DFT results

BaIrZnAl2 (P4/mmm), Ir-193 Mossbauer data by DFT (r2SCAN) -> Mössbauer quadrupole splitting of iridium -0.41 mm/s, EFG Vzz (Ir) -2.65 ×10²¹ V/m², ηQ(Ir) 0.00
La3Au2As4 (C2/m), Au-197 Mossbauer data by r2SCAN+rVV10 -> Mössbauer quadrupole splitting of gold 2.13 mm/s, EFG Vzz (Au) 18.9 ×10²¹ V/m², ηQ(Au) 0.62
Ti3Ir2Au3 (P-62m), Ir-193 Mossbauer data by DFT (r2SCAN) -> Mössbauer quadrupole splitting of iridium 0.60 mm/s, EFG Vzz (Ir) 3.91 ×10²¹ V/m², ηQ(Ir) 0.00
Sr2FeRhO6 (R-3) by DFT (r2SCAN) -> Weiss constant θ -71 K
Cd2OSe (I-42d), fluorine-for-oxygen substitution, optimal growth conditions for forming the defect by r2SCAN with HSE06 band edges (remark: Its formation energy is below zero at every Fermi level, so either the crystal takes up this defect in bulk, or a competing phase that would limit it isn't listed) -> charge-state 0 formation energy (EF at the VB maximum) -0.28 eV
stannite CuZn2InSe4, indium-site vacancy by hybrid DFT (HSE06) -> (0/-1) CTL above the VBM 0.56 eV, (0/-1) CTL below the CBM 0.87 eV
LuCuO3 (Pnma) by DFT (r2SCAN) -> e⁻ polaron eff. mass 1.6 m₀
BaCdIO6 (P312) by hybrid DFT (HSE06) -> calculated band-gap energy 0.41 eV
C2/c LiTa3O8(110) on R3m GeTe(11-20) by r2SCAN+rVV10 with HSE06 band edges (remark: this method missed its lab check) -> conduction band offset (LiTa3O8 relative to GeTe) 0.16 eV
Mn3In2O8 (P-1) by hybrid DFT (HSE06) -> max. abs. magnetic moment per Mn atom (within atomic spheres) 3.32 μ_B
pyrochlore La2Zr2O7(110)/cubic Bi2Sn2O7(110) heterostructure by r2SCAN+rVV10 with HSE06 band edges -> conduction band offset (La2Zr2O7 relative to Bi2Sn2O7) 1.54 eV
V2IrPt8 (C2/m) by DFT (r2SCAN) -> magnitude of e²qQ/h at the Ir site 67.9 MHz, highest nuclear quadrupole resonance frequency of iridium 34.0 MHz
Zr5Au3B (P63/mcm), Au-197 Mossbauer data by DFT (r2SCAN) -> Mössbauer quadrupole splitting of gold 1.91 mm/s, EFG Vzz (Au) 17.3 ×10²¹ V/m², ηQ(Au) 0.53
Li4OsH6 (R-3c) by DFT (r2SCAN) -> EFG Vzz (Os) 2.78 ×10²¹ V/m², ηQ(Os) 0.00, magnitude of e²qQ/h at the Os site 57.9 MHz, highest nuclear quadrupole resonance frequency of osmium 29.0 MHz
4H-cadmium bromide, free holes by HSE06 + spin-orbit coupling -> max. power factor/τ (T = 300 K) 22 ×10¹⁰ W/(m K² s), max. power factor/τ (T = 600 K) 34 ×10¹⁰ W/(m K² s), max. power factor/τ (T = 900 K) 40 ×10¹⁰ W/(m K² s)
IrNb3S8 (C2/c) by r2SCAN+rVV10 -> EFG Vzz (Ir) -4.97 ×10²¹ V/m², ηQ(Ir) 0.20, magnitude of e²qQ/h at the Ir site 98.2 MHz, highest nuclear quadrupole resonance frequency of iridium 49.4 MHz
Ag2CdF6 (P-1) by hybrid DFT (HSE06) -> calculated minimum direct band gap 2.94 eV
LaAu(CO3)2 (C2/c) by DFT (r2SCAN) -> magnitude of e²qQ/h at the Au site 449 MHz, highest nuclear quadrupole resonance frequency of gold 225 MHz, EFG Vzz (C) 3.09 ×10²¹ V/m²
CrFe2SnC (C2/m) by r2SCAN + spin-orbit coupling -> m_orb(Cr) for M ∥ b -0.010 μ_B, m_orb(Sn) for M ∥ b 0.004 μ_B, orbital contribution to the Cr magnetic moment with spins oriented along [1 0 0.28] -0.013 μ_B, orbital contribution to the Fe magnetic moment with spins oriented along [1 0 0.28] 0.055 μ_B, orbital contribution to the Sn magnetic moment with spins oriented along [1 0 0.28] -0.003 μ_B
KHgCoCl5 (C2/c) by r2SCAN+U+rVV10 -> EFG Vzz (Hg) -22.2 ×10²¹ V/m², ηQ(Hg) 0.27
BiAsN (C2/m) by r2SCAN+rVV10 shifted to the HSE06 gap (remark: The value of refractive_index_at_long_wavelengths lies beyond what a crystal can have, so it's doubtful; The value of electronic_permittivity lies beyond what a crystal can have, so it's doubtful) -> direct absorption onset at α = 10 μm⁻¹ 0.58 eV
SrYMnS4 (P-1) by DFT (r2SCAN) -> Y 4d PDOS per atom integrated over occupied states 1.8, Mn 3d PDOS per atom integrated over occupied states 5.4, centre of gravity of the occupied Mn 3d states with respect to the top of the valence band -2.80 eV, S 3p PDOS per atom integrated over occupied states 4.9, centre of gravity of the occupied S 3p states with respect to the top of the valence band -2.27 eV
Si5O(PO4)6 (R-3), Nb on Si's site, site 6c at 0 0 0.18 by r2SCAN with HSE06 band edges -> (-2/-3) CTL above the VBM 6.43 eV, (-2/-3) CTL below the CBM 1.42 eV
La2Au6Al3 (R-3c) by DFT (r2SCAN) -> magnitude of e²qQ/h at the Au site 207 MHz, highest nuclear quadrupole resonance frequency of gold 112 MHz
Cu3FeS4 (I-42m) by DFT (r2SCAN) -> spin-wave exchange stiffness D 966 meV Å², micromagnetic exchange stiffness 8.4 pJ/m
tetragonal barium titanate, hafnium-for-barium substitution by DD-RSH-CAM (remark: further charges may be stable; By its imaginary polar vibration the perfect crystal would distort at 0 K, and these numbers are for the undistorted form) -> classical energy barrier for hole capture by multiphonon emission at charge +1 1.10 eV, emission peak energy for radiative hole capture in charge state +1 2.36 eV
K3Ho(PO4)2 (P21/m), at T = 600 K by DFT (r2SCAN) -> 90% thermal conductivity accumulation frequency at 100 nm grain size 457 cm⁻¹
Fd-3m LaMg2(111) on 6H SiC(0001)B by r2SCAN+rVV10 with HSE06 band edges (remark: this method failed a lab check: a barrier's change between two metals on one substrate) -> Schottky barrier height for electrons 2.04 eV, Schottky barrier height for holes 0.88 eV
Tl2CoBr2F2 (C2/m) by r2SCAN+U+rVV10 shifted to the HSE06 gap -> static index of refraction (electronic only) 2.03, clamped-ion dielectric permittivity ε(∞) 4.11, real refractive index (589 nm) 2.09, long-wavelength birefringence 0.050, birefringence at a wavelength of 589 nm 0.058, Abbe value 23
orthorhombic KAuO2(010)/orthorhombic FeSe2(101) heterostructure by r2SCAN+rVV10 with HSE06 band edges -> valence band offset (KAuO2 relative to FeSe2) 0.20 eV, conduction band offset (KAuO2 relative to FeSe2) 1.53 eV
Pd(111)/GeSe monolayer by r2SCAN+rVV10 -> interfacial separation d_int 1.858 Å
EuMg2OsH8 (P-3m1) by r2SCAN + spin-orbit coupling -> orbital magnetic moment of europium with spins along c -0.013 μ_B, local orbital moment on Eu for spin quantisation along the a axis -0.025 μ_B